crystal	case	method	remark	log10 of the desorption rate constant in s⁻¹ at 200 °C	log10 of the desorption rate constant in s⁻¹ at 300 °C	log10 of the desorption rate constant in s⁻¹ at 400 °C
Al(CH3CH(CH3)O)(N(CH3)2)2 adsorbed on Al-terminated Al3Ti(110)	-	detailed balance with unit sticking on RPBE//rev-vdW-DF2	the same calculation in rev-vdW-DF2 missed its lab check on binding energies	10.8	12.7	13.9
IrO2 adsorbed on Ir(211)	-	detailed balance with unit sticking on RPBE//rev-vdW-DF2	the same calculation in rev-vdW-DF2 missed its lab check on binding energies	-23.3	-16.0	-11.0
Co(CO)3(NO) adsorbed on Co/Si-terminated CoSi(100)	-	detailed balance with unit sticking on r2SCAN+rVV10//rev-vdW-DF2	the same calculation in rev-vdW-DF2 missed its lab check on binding energies; a pose with a barely broken bond is lower; some starts fell apart, so it may be short-lived; the slab's lower magnetic state isn't used	-5.4	-1.1	1.8
adsorbed cyclic CH2CH2CH2CH2CH2 on the TiN(100) surface exposing both N and Ti	-	detailed balance with unit sticking on optB88-vdW//rev-vdW-DF2	the same calculation in rev-vdW-DF2 missed its lab check on binding energies	10.1	11.1	11.7
HiPr-amd adsorbed on Al-terminated θ-CuAl2(001)	HiPr-amd: N,N'-diisopropylacetamidine	detailed balance with unit sticking on r2SCAN+rVV10//rev-vdW-DF2	the same calculation in rev-vdW-DF2 missed its lab check on binding energies	0.0	3.7	6.2
cyclo[C(CHCH2)CHCHCHCHCH] adsorbed on Mo(111)	-	detailed balance with unit sticking on r2SCAN+rVV10//rev-vdW-DF2	the same calculation in rev-vdW-DF2 missed its lab check on binding energies	-20.4	-13.5	-8.7
CH3/Rh(111)	-	detailed balance with unit sticking on rev-vdW-DF2	this method missed its lab check on binding energies	-5.7	-1.8	0.8
CH3NCH2 on Si-terminated NbSi2(10-12)	-	detailed balance with unit sticking on r2SCAN+rVV10//rev-vdW-DF2	the same calculation in rev-vdW-DF2 missed its lab check on binding energies	-1.9	1.6	4.0
CH4 adsorbed on the Hf/N-terminated HfN(100) surface	-	detailed balance with unit sticking on r2SCAN+rVV10//rev-vdW-DF2	the same calculation in rev-vdW-DF2 missed its lab check on binding energies; the program warned about an electronic state	11.0	11.4	11.6
Al(N(CH3)2)2Br on the Al termination of Al3Ta(110)	-	detailed balance with unit sticking on RPBE//rev-vdW-DF2	the same calculation in rev-vdW-DF2 missed its lab check on binding energies	4.2	6.9	8.8
cyclo[CH2CH2CH2CHCH] on Ru/Si-terminated CsCl-type RuSi(110)	-	detailed balance with unit sticking on r2SCAN+rVV10//rev-vdW-DF2	the same calculation in rev-vdW-DF2 missed its lab check on binding energies	5.8	7.8	9.3
cyclo-CH2CH2CH2CH2CHCH adsorbed on Ru(0001)	-	detailed balance with unit sticking on optB88-vdW//rev-vdW-DF2	the same calculation in rev-vdW-DF2 missed its lab check on binding energies	2.6	5.1	6.9
AlF2I adsorbed on the Al/Ni-terminated NiAl(110) surface	-	detailed balance with unit sticking on r2SCAN+rVV10//rev-vdW-DF2	the same calculation in rev-vdW-DF2 missed its lab check on binding energies; a bond is so stretched that an adsorbate may be little more than its pieces	-8.4	-4.0	-1.0
MoCl5/MoSi2(10-11) (hexagonal phase, Si termination)	-	detailed balance with unit sticking on rev-vdW-DF2	this method missed its lab check on binding energies; the surface itself rearranges	-12.7	-7.2	-3.4
AlCl adsorbed on the Al/Rh-terminated RhAl(110) surface	-	detailed balance with unit sticking on RPBE//rev-vdW-DF2	the same calculation in rev-vdW-DF2 missed its lab check on binding energies	-11.8	-7.0	-3.7
SiCl3CH3 adspecies on the Si termination of tetragonal WSi2(112)	-	detailed balance with unit sticking on optB88-vdW//rev-vdW-DF2	the same calculation in rev-vdW-DF2 missed its lab check on binding energies	10.9	11.7	12.3
SiH4 adsorbate on IrSi(011) with Si termination, indexed with axes b < a < c	-	detailed balance with unit sticking on r2SCAN+rVV10//rev-vdW-DF2	the same calculation in rev-vdW-DF2 missed its lab check on binding energies; some starts fell apart, so it may be short-lived	11.2	11.5	11.7
Pt(CH3)2(CO)2 adsorbate on PtSi(011) with Si termination, indexed with axes b < a < c	-	detailed balance with unit sticking on rev-vdW-DF2	this method missed its lab check on binding energies	4.1	6.4	8.0
CH3C(CH2)NH2/Cu(111)	-	detailed balance with unit sticking on rev-vdW-DF2	this method missed its lab check on binding energies	8.1	9.5	10.5
Al(N(CH3)2)Cl2 fragment on the aluminum/Ir-terminated IrAl(110) surface	-	detailed balance with unit sticking on rev-vdW-DF2	this method missed its lab check on binding energies	-8.1	-3.5	-0.3
CO adsorbed on Al/Co-terminated CoAl(110)	-	detailed balance with unit sticking on r2SCAN+rVV10//rev-vdW-DF2	the same calculation in rev-vdW-DF2 missed its lab check on binding energies; the slab's lower magnetic state isn't used	-10.3	-5.8	-2.6
Al(N(CH3)2)2(MeCp) adsorbed on Al/Sc-terminated Al3Sc(111)	-	detailed balance with unit sticking on rev-vdW-DF2	this method missed its lab check on binding energies	-1.7	2.2	4.9
CO2 on Si-terminated TaSi2(10-12)	-	detailed balance with unit sticking on optB88-vdW//rev-vdW-DF2	the same calculation in rev-vdW-DF2 missed its lab check on binding energies; the surface itself rearranges; some starts fell apart, so it may be short-lived	9.4	10.7	11.5
CH3C(CH2)CH3/W(110)	-	detailed balance with unit sticking on r2SCAN+rVV10//rev-vdW-DF2	the same calculation in rev-vdW-DF2 missed its lab check on binding energies	-3.9	-0.1	2.5